Simulation summary

Task: estimate the r²SCAN result for BeZnSn2As4 (I-42m).
Answer: largest squared electromechanical coupling factor for thickness-shear vibration 0.1 %, largest thin-film piezoelectric coefficient e_31,f 0.07 C/m2 and maximum thin-film energy harvesting figure of merit 0.04 GPa

Task: estimate the r2SCAN+rVV10 result for Y4OsBr4 (C2/c) (at 300 K).
Answer: 50% quantile of the κ_L-weighted phonon frequency distribution 33 1/cm and 90% quantile of the κ_L-weighted phonon frequency distribution 105 1/cm

Task: estimate the r²SCAN result for MgSrGe2O6 (C2/c) (at T = 300 K).
Answer: third-order anharmonic force in classically sampled thermal configurations as a percent of the harmonic force 16, percentage contribution of four-phonon processes to the scattering of heat-carrying phonons 4 and 100 × κ_C/(κ_P + κ_C) 8

Q: What does r²SCAN give for zirconium diselenide (ZrSe2) (P2_1/m) (at T = 600 K)?
A: The a-axis lattice thermal conductivity of a single 100 nm grain is 1.4 W m-1 K-1, the κ_L along b in a single 100 nm grain is 2.2 W m-1 K-1 and the phonon thermal conductivity in the c direction inside one 100 nm grain is 2.5 W m-1 K-1.

Task: estimate the r2SCAN + SOC result for B2 ZnZr (remark: The undoped crystal's own electrons and holes change the coefficient by 10 μV/K or more up to 10²¹ per cm³ at 300 K, up to 10²¹ at 600 K and up to 10²¹ at 900 K, and the second set's often at heavier doping and lower temperature too. Those values hang on the overlap, and on giving electrons and holes the same relaxation time. HSE06 gives these bands no gap).
Answer: thermoelectric power of the undoped crystal at room temperature 19 uV/K, thermoelectric power of the undoped crystal at 600 K 14 uV/K and thermoelectric power of the undoped crystal at 900 K 5 uV/K

Task: estimate the HSE06 + SOC result for electrons in ScSbSe3 (R3m).
Answer: S at carrier concentration 1e+18 cm⁻³ and T = 900 K -558 uV/K, S at carrier concentration 1e+19 cm⁻³ and T = 900 K -401 uV/K, S at carrier concentration 1e+20 cm⁻³ and T = 900 K -224 uV/K and S at carrier concentration 1e+21 cm⁻³ and T = 900 K -122 uV/K

Q: What does r2SCAN + SOC give for n-type conduction in AlGaBaO4 (C2)?
A: The S at carrier concentration 1e+18 cm⁻³ and T = 900 K is -528 uV/K, the S at carrier concentration 1e+19 cm⁻³ and T = 900 K is -332 uV/K and the S at carrier concentration 1e+20 cm⁻³ and T = 900 K is -151 uV/K.

Q: What does r2SCAN+U give for SmMnSe2O6Cl (P-1) (at T = 300 K)?
A: The median mean free path Λ of thermal energy carriers is 17 nm, the median v_g (heat carriers) is 2.1 km s⁻¹ and the median phonon lifetime (heat-carrying modes) is 6.8 ps.

Q: What does HSE give for MgGa2O4 (R3m)?
A: The electronic contribution to the dielectric constant is 3.42, the real part of the refractive index is 1.85, the birefringence is 0.036, the sub-bandgap reflectance is 0.089 and the electronic polarizability is 7.64 Å³ per formula unit.
Experimentally, MgGa2O4 (spinel, Fd-3m) has a refractive index of 1.869 (single crystal, at 800 nm, ellipsometry).

Task: estimate the r2SCAN+rVV10 result for CsSb2S4 (P-1).
Answer: vibrational Helmholtz energy A_vib at 50 K 29 meV per atom, vibrational Helmholtz energy A_vib at 100 K 23 meV per atom, vibrational Helmholtz energy A_vib at 200 K -1 meV per atom, vibrational Helmholtz energy A_vib at 298 K -35 meV per atom, vibrational Helmholtz energy A_vib at 600 K -184 meV per atom and vibrational Helmholtz energy A_vib at 1000 K -440 meV per atom

Q: What does PBEsol + SOC give for HfCuSi2 (P4/nmm)?
A: The ρ(300 K) is 20 μΩ-cm.

Task: estimate the r²SCAN result for bismuth scandate (BiScO3) (R3m) (remark: signs depend on the cell's orientation).
Answer: e15 component of the piezoelectric stress tensor 1.65 C/m2, e22 component of the piezoelectric stress tensor -0.49 C/m2, e31 component of the piezoelectric stress tensor 1.21 C/m2 and e33 component of the piezoelectric stress tensor 1.13 C/m2